Calculated properties

the reaction MoF6* + Si(CH3)3* → MoF5* + SiF(CH3)3* on Mo(110) / r2SCAN+rVV10//rev-vdW-DF2 (remark: this method puts whole depositions too far uphill; an adsorbed state has a lower form, perhaps behind a barrier) / reaction energy for separately adsorbed reactants and products: -1.24 eV
anatase TiO2 co-doped with 1 Sc and 1 P on Ti sites per 16 formula units, lowest arrangement found, stress-free, space group P1, the ideal anatase cell's axes a ≤ b / PBEsol (remark: not checked against measurements; the cell is polar, so this may be a frozen ferroelectric's response; includes local shifts around the defects) / ionic polarisation (point-charge model, formal valences): 8.4 μC cm⁻²
amorphous In-Ga-Zn oxide (In:Ga:Zn = 10:1:1), In atom (bonded to 6 O; 3.86 Å from the defect) at interstitial H (charge +1; as a hydroxyl; nearest metals Zn at 2.5 Å, In at 2.8 Å, In at 2.9 Å, In at 2.9 Å and In at 3.0 Å) / HSE06 on r2SCAN geometries (remark: such values missed their lab check, which had only other elements; a learned potential made the glass) / C_Q(¹¹⁵In): -274 MHz
MgO [Fm-3m], Rh on Mg's site, net spin 1 μB at charge 0 and 2 μB at charge -1 / r²SCAN (remark: such values missed their lab check) / E(q = 0, R_eq of q = -1) − E(q = 0, R_eq of q = 0): 1.42 eV / S (q = 0, from the q = -1 geometry): 21 / energy of the effective phonon mode at charge 0, 1D configuration coordinate for the 0/-1 transition: 63 meV / E(q = -1, R_eq of q = 0) − E(q = -1, R_eq of q = -1): 1.55 eV / S (q = -1, from the q = 0 geometry): 23 / energy of the effective phonon mode at charge -1, 1D configuration coordinate for the 0/-1 transition: 63 meV
the reaction H2* → 2 H* on Rh(211) precovered with 2.8 CH2CHCH2 per nm², 1.07 nm² cell / optB88-vdW//rev-vdW-DF2 (remark: not checked against measurements; an adsorbed state may be short-lived; it may split as it lands) / reaction energy for separately adsorbed reactants and products: -0.47 eV
aminated monoclinic HfO2(001), with 3.8 bridging NH2 and 3.8 bridging OH per nm², recoil ejection of H from the surface, kick along the outward normal to the H atom, which has 1 H-O bond to the surface and lies 1.39 Å below the highest atom, 1.06 nm² cell at 0 K, one trajectory after a recoil of 6.002 eV / r2SCAN molecular dynamics / height gained by the hydrogen atom after 1.63 fs: 0.54 Å / height gained by the hydrogen atom after 3.59 fs: 1.05 Å / height gained by the hydrogen atom after 6.4 fs: 1.52 Å / height gained by the hydrogen atom after 13.51 fs: 2.03 Å / height gained by the hydrogen atom after 23.12 fs: 2.53 Å / height gained by the hydrogen atom after 32.08 fs: 3.03 Å
orthorhombic diantimony triselenide, fluorine at an interstitial site / r2SCAN+rVV10 / Bader charge of the F atom in charge state +1: -0.76 e / Bader charge of the F atom in charge state -1: -0.81 e
monoclinic tetraboron carbide [Cm, no. 8], manganese at an interstitial site / HSE06 (remark: a lower state may be missing; this method missed its lab check on levels) / zero-phonon line energy E_ZPL for capture of a hole by the defect with charge 0: 1.97 eV / Franck–Condon relaxation energy on hole trapping by the 0 charge state: 0.22 eV / mean energy of the phonons coupled to hole capture by a centre of charge 0: 93 meV / lower bound on the Huang–Rhys factor S for hole capture in charge state 0: 2.4 / classical NMP hole-capture barrier (initial charge state 0): 3.50 eV / emission peak energy for radiative hole capture in charge state 0: 1.75 eV
gas-phase formation of Sn(CH3)2I2 and CH4 from Sn(CH3)3I and HI by protonolysis / PW6B95-D3(BJ)//ωB97X-D3(BJ) / ΔH_rxn at 298 K: -136.4 kJ/mol
Mo(110)/a-Al2O3/Mo(110) stack with 6.2 extra O atoms per nm², added Al atom (bonded to 3 O at 1.84 to 1.90 Å and 1 Mo at 2.75 Å; 1.0 Å outside the electrode's outer plane) at Al on Mo's site (1.0 Å outside the electrode's outer plane) in a stack / LAK ΔSCF on r2SCAN geometries (remark: atoms' shifts narrowly missed their lab check; one small model of the interface; the stack has a lower, rebuilt form; the shift's zero is unsure by a few tenths of an eV; the frozen core made Al's shifts 12% off in test molecules) / Al 2p core-level shift relative to the mean binding energy 3 to 5.5 Å from the metal in defect-free amorphous Al2O3: -1.59 eV
α-cristobalite SiO2(101) with 4.9 single silanols per nm², surface O atom (bonded to H and Si, and to Mn of the adsorbate; 0.1 Å above the adsorbate-free surface's top heavy atom) beside the adsorbed product of the step O-H* + MnCp2 → O-Mn(C5H5)* + CpH, coverage 0.61 per nm² / r2SCAN ΔSCF on r2SCAN+rVV10 geometries (remark: its lab check passed, but had no case like this; the product may have lower forms) / binding energy E_b of the oxygen 1s level with respect to the vacuum level of the surface without adsorbates (calibrated to one measured line): 539.20 eV / oxygen 1s core-electron binding energy shift (ΔCEBE) from the same level in the substrate: 1.23 eV / initial-state O 1s chemical shift referenced to the substrate signal: 1.03 eV / ΔBE_final(O 1s) vs. substrate peak: 0.20 eV
anatase TiO2(001) hydroxylated to 4.7 terminal OH groups/nm², surface Ti atom (bonded to 4 O, and to 2 F of the adsorbate; 1.6 Å below the adsorbate-free surface's top heavy atom) beside reacted NF3 (split into NO (with O from the slab, with no bond to the surface) and 3 × F (on Ti)), coverage 0.78 per nm² / r2SCAN ΔSCF on r2SCAN+rVV10 geometries (remark: its lab check passed, but had no case like this; the real surface's full reconstruction is left out; other products may be lower; less sure for a transition metal in a compound) / titanium 2p3/2 core-electron binding energy shift (ΔCEBE) from the same level in the substrate: 0.16 eV / initial-state Ti 2p3/2 chemical shift referenced to the substrate signal: -0.17 eV / ΔBE_final(Ti 2p3/2) vs. substrate peak: 0.33 eV
O/GaAs(110) (single adatom, bare surface) / transition-state theory on rev-vdW-DF2 with r2SCAN+rVV10's prefactor (remark: the same calculation in r2SCAN+rVV10 missed its lab check on barriers; the saddle lies beneath the surface) / site-to-site jump frequency per path along the second-easiest direction at 25 °C: 1.1e-18 s⁻¹ / site-to-site jump frequency per path along the second-easiest direction at 100 °C: 1.7e-12 s⁻¹ / site-to-site jump frequency per path along the second-easiest direction at 250 °C: 2.1e-05 s⁻¹ / site-to-site jump frequency per path along the second-easiest direction at 400 °C: 0.17 s⁻¹
orthorhombic molybdenum mononitride [Pnma, no. 62], indium atom occupying a molybdenum lattice site, rich limits set by the pure elements or spontaneous vacancies, ignoring other compounds / r²SCAN (remark: not checked against measurements; the perfect host can distort, which makes this less sure) / solution energy of In under Mo-rich conditions, relative to bulk In: 3.21 eV / solution energy of In under N-rich conditions, relative to bulk In: 2.18 eV
wet chemical oxidation of the Ge-Si bond in SiGe (cluster model GeH3-SiH3) by ClO⁻ in water, 3 further explicit waters, etchant at 1 mol/L, one-step oxidation / r2SCAN-D4/SMD//B3LYP-D4 (remark: this method missed its lab check) / G(reactant complex) − G(separated reactants) at 25 °C: 30.2 kJ/mol / Gibbs energy of the transition state relative to the separated reactants (Ge-O forms, Si-O forms, Ge-Si breaks and O-Cl breaks, 25 °C): 31.8 kJ/mol / Gibbs free energy of the product complex relative to the separated reactants at 25 °C: -364.3 kJ/mol
the reaction RuCl(CO)3* → RuCl(CO)2* + CO* on Al/Ru-terminated RuAl(110) / RPBE//rev-vdW-DF2 (remark: this method puts whole depositions too far uphill) / reaction energy for separately adsorbed reactants and products: -0.49 eV